DFT results

At the hybrid DFT (HSE06) level, Co2AuAgSn4 (space group No. 10) shows a density of electronic states g(E) within roughly 0.4 eV on either side of the Fermi level of 0.425 states/eV per atom.